Task: estimate the r²SCAN with a full core hole result for an O atom (neighbours Ga at 1.87 Å (which has 4 O), In at 2.13 Å (4 O), In at 2.16 Å (5 O); 2.76 Å from the defect) at an O vacancy (charge 0; the missing O was bonded to 1 In, 1 Ga and 2 Zn; nearest metals Ga at 1.7 Å, Zn at 1.9 Å, Zn at 2.0 Å, In at 2.9 Å and Ga at 3.2 Å) in amorphous In-Ga-Zn oxide (In:Ga:Zn = 4:2:3) (1 eV broadening, energy scale calibrated to ZnO's measured peak) (remark: not checked against measurements; a learned potential made the glass).
Answer: absolute height of the 1st of 3 peaks in the oxygen K-edge absorption spectrum 0.90 Mb, O K-edge absorption cross section at the 2nd of 3 peaks 0.64 Mb and peak absorption cross section σ_peak at the oxygen K edge (3rd peak out of 3) 0.82 Mb

Q: What does r²SCAN with half a core hole give for an O atom (of a hydroxyl; neighbours Zn at 2.05 Å (which has 5 O), In at 2.21 Å (5 O), In at 2.37 Å (6 O); H at 0.981 Å; 0.98 Å from the defect) at interstitial H (charge +1; as a hydroxyl; nearest metals In at 2.6 Å, In at 2.6 Å, Zn at 2.8 Å, In at 2.8 Å and Zn at 3.0 Å) in InGaZnO4 (amorphous, low density, 4.75 g/cm³) (1 eV broadening, energy scale calibrated to ZnO's measured peak) (remark: not checked against measurements; a learned potential made the glass)?
A: The absolute height of the 1st of 3 peaks in the oxygen K-edge absorption spectrum is 0.90 Mb, the O K-edge absorption cross section at the 2nd of 3 peaks is 1.25 Mb and the peak absorption cross section σ_peak at the oxygen K edge (3rd peak out of 3) is 0.43 Mb.

Q: What does r²SCAN with a full core hole give for an O atom (neighbours Ga at 1.91 Å (which has 4 O), Zn at 2.04 Å (4 O), In at 2.14 Å (5 O), In at 2.21 Å (6 O); 3.8 Å from the defect) at an O vacancy (charge +2; the missing O was bonded to 2 In, 1 Ga and 1 Zn; nearest metals Ga at 2.3 Å, In at 2.3 Å, In at 2.5 Å, Zn at 2.7 Å and In at 3.6 Å) in amorphous In-Ga-Zn oxide (In:Ga:Zn = 4:1:1) (1 eV broadening, energy scale calibrated to ZnO's measured peak) (remark: not checked against measurements; a learned potential made the glass; includes a lasting rearrangement of the glass)?
A: The absolute height of the 1st of 3 peaks in the oxygen K-edge absorption spectrum is 1.20 Mb, the O K-edge absorption cross section at the 2nd of 3 peaks is 0.65 Mb and the peak absorption cross section σ_peak at the oxygen K edge (3rd peak out of 3) is 0.47 Mb.

Q: What does r²SCAN with half a core hole give for an O atom (neighbours Ga at 1.81 Å (which has 4 O), In at 2.01 Å (5 O), Zn at 2.07 Å (4 O)) in amorphous 2:2:1 indium-gallium-zinc oxide (defect-free, quenched sample 4, 1 eV broadening, energy scale calibrated to ZnO's measured peak) (remark: not checked against measurements; a learned potential made the glass)?
A: The absolute height of the 1st of 2 peaks in the oxygen K-edge absorption spectrum is 0.96 Mb and the O K-edge absorption cross section at the 2nd of 2 peaks is 0.91 Mb.

Q: What does r²SCAN with a full core hole give for an O atom (neighbours Ga at 1.85 Å (which has 4 O), In at 2.12 Å (4 O), In at 2.17 Å (6 O)) in a-InGaO (In:Ga = 3:1) (defect-free, quenched sample 2, 1 eV broadening, energy scale calibrated to ZnO's measured peak) (remark: not checked against measurements; a learned potential made the glass)?
A: The absolute height of the 1st of 3 peaks in the oxygen K-edge absorption spectrum is 1.08 Mb, the O K-edge absorption cross section at the 2nd of 3 peaks is 0.89 Mb and the peak absorption cross section σ_peak at the oxygen K edge (3rd peak out of 3) is 0.58 Mb.

Task: estimate the r²SCAN with a full core hole result for an O atom (neighbours In at 2.05 Å (which has 5 O), In at 2.09 Å (5 O), In at 2.17 Å (5 O); 2.78 Å from the defect) at an O vacancy (charge +2; the missing O was bonded to 4 In; nearest metals In at 2.1 Å, In at 2.2 Å, In at 2.9 Å, In at 3.0 Å and In at 3.9 Å) in amorphous In2O3 (1 eV broadening, energy scale calibrated to ZnO's measured peak) (remark: not checked against measurements; a learned potential made the glass).
Answer: absolute height of the 1st of 4 peaks in the oxygen K-edge absorption spectrum 1.20 Mb, O K-edge absorption cross section at the 2nd of 4 peaks 0.77 Mb, peak absorption cross section σ_peak at the oxygen K edge (3rd peak out of 4) 0.44 Mb and O K-edge absorption cross section at the 4th of 4 peaks 0.43 Mb

Q: What does LAK with a full core hole on r²SCAN geometries give for an O atom (neighbours Zn at 1.93 Å (which has 2 O), Zn at 2.05 Å (4 O), In at 2.14 Å (5 O), In at 2.15 Å (5 O); 3.14 Å from the defect) at an O vacancy (charge 0; the missing O was bonded to 1 In and 3 Zn; nearest metals Zn at 1.5 Å, Zn at 1.7 Å, Zn at 1.8 Å, In at 2.3 Å and Zn at 3.3 Å) in amorphous 1:1:4 indium-gallium-zinc oxide (1 eV broadening, energy scale calibrated to ZnO's measured peak) (remark: not checked against measurements; a learned potential made the glass)?
A: The absolute height of the 1st of 3 peaks in the oxygen K-edge absorption spectrum is 0.77 Mb, the O K-edge absorption cross section at the 2nd of 3 peaks is 0.84 Mb and the peak absorption cross section σ_peak at the oxygen K edge (3rd peak out of 3) is 0.43 Mb.

Q: What does r²SCAN with half a core hole give for an O atom (neighbours Ga at 1.81 Å (which has 5 O), Ga at 1.90 Å (6 O), Ga at 2.23 Å (5 O)) in amorphous Ga2O3 (defect-free, quenched sample 3, 1 eV broadening, energy scale calibrated to ZnO's measured peak) (remark: not checked against measurements; a learned potential made the glass)?
A: The absolute height of the 1st of 4 peaks in the oxygen K-edge absorption spectrum is 0.90 Mb, the O K-edge absorption cross section at the 2nd of 4 peaks is 0.81 Mb, the peak absorption cross section σ_peak at the oxygen K edge (3rd peak out of 4) is 1.12 Mb and the O K-edge absorption cross section at the 4th of 4 peaks is 0.94 Mb.

Task: estimate the LAK with a full core hole on r²SCAN geometries result for an O atom (neighbours Ga at 1.85 Å (which has 5 O), Zn at 1.91 Å (4 O), In at 2.13 Å (7 O)) in amorphous 1:2:1 indium-gallium-zinc oxide (defect-free, quenched sample 2, 1 eV broadening, energy scale calibrated to ZnO's measured peak) (remark: not checked against measurements; a learned potential made the glass).
Answer: absolute height of the 1st of 3 peaks in the oxygen K-edge absorption spectrum 1.20 Mb, O K-edge absorption cross section at the 2nd of 3 peaks 0.77 Mb and peak absorption cross section σ_peak at the oxygen K edge (3rd peak out of 3) 0.46 Mb

Task: estimate the r²SCAN with half a core hole result for an O atom (neighbours Ga at 1.86 Å (which has 4 O), Ga at 1.88 Å (4 O), Ga at 1.89 Å (4 O)) in amorphous 1:3:2 indium-gallium-zinc oxide (defect-free, quenched sample 4, 1 eV broadening, energy scale calibrated to ZnO's measured peak) (remark: not checked against measurements; a learned potential made the glass).
Answer: O K-edge XAS cross section at the maximum of the sole peak 1.69 Mb

Q: What does LAK with a full core hole on r²SCAN geometries give for an O atom (of a hydroxyl; neighbours Ga at 1.86 Å (which has 4 O), Zn at 1.91 Å (4 O); H at 1.005 Å; 1.0 Å from the defect) at interstitial H (charge +1; as a hydroxyl; nearest metals Zn at 2.4 Å, Ga at 2.5 Å, Zn at 2.6 Å, Zn at 2.8 Å and Zn at 2.9 Å) in amorphous 1:3:6 indium-gallium-zinc oxide (1 eV broadening, energy scale calibrated to ZnO's measured peak) (remark: not checked against measurements; a learned potential made the glass)?
A: The absolute height of the 1st of 3 peaks in the oxygen K-edge absorption spectrum is 0.88 Mb, the O K-edge absorption cross section at the 2nd of 3 peaks is 1.55 Mb and the peak absorption cross section σ_peak at the oxygen K edge (3rd peak out of 3) is 0.45 Mb.

Task: estimate the r²SCAN with half a core hole result for an O atom (neighbours Ga at 1.82 Å (which has 4 O), Zn at 1.90 Å (4 O), Zn at 1.95 Å (5 O)) in amorphous 5:1:6 indium-gallium-zinc oxide (defect-free, quenched sample 2, 1 eV broadening, energy scale calibrated to ZnO's measured peak) (remark: not checked against measurements; a learned potential made the glass).
Answer: absolute height of the 1st of 2 peaks in the oxygen K-edge absorption spectrum 0.94 Mb and O K-edge absorption cross section at the 2nd of 2 peaks 0.99 Mb